With r2SCAN meta-GGA, we obtain for the La_Hf substitutional defect in the Pt(111)/m-HfO₂(010)/Pt(111) heterostructure (2.3 Å from the electrode's outermost atomic layer at interface 1, bonded to 7 O, 9.4×10¹³ cm⁻²) (remark: one site in one model; includes another atom's leaving its site; only its sign was checked against measurements) an electron barrier shift (positive for an increase in effective work function) of 0.00 eV.
Calculations on the La_Si substitution in the TiN(001)/amorphous SiO₂/TiN(001) sandwich containing 1.7 extra O per nm² (2.9 angstrom from the electrode's outer atomic plane at interface no. 1, bonding partners 1 N and 3 O, 8.6×10¹³ per square centimetre) with HSE06 hybrid DFT (remark: one site in one model; the defect moves or rebonds away from this site; another form of the defect shifts it differently; only its sign was checked against measurements) yield an electron barrier shift (positive for an increase in effective work function) of -0.34 eV.
Calculations on H interstitial in a metal–insulator–metal stack of amorphous Al₂O₃ with Mo(110) electrodes (in the electrode, 2.7 Å from interface 1, 8.9×10¹³ cm⁻²) with LAK (remark: one site in one model; only its sign was checked against measurements) yield an electron barrier shift (positive for an increase in effective work function) of 0.03 eV.
With HSE06 hybrid DFT, we obtain for Ti on Hf's site in a stack of amorphous HfO2 between Ti3AlC(001) electrodes (2.2 Å from the electrode's outer plane at interface 1, at a site bonded to 1 Al + 5 O, 7.2×10¹³ per cm²) (remark: one site in one model; includes a wider rearrangement of the stack; includes a false magnetism of the electrode; only its sign was checked against measurements) an electron barrier shift (positive for an increase in effective work function) of 0.21 eV.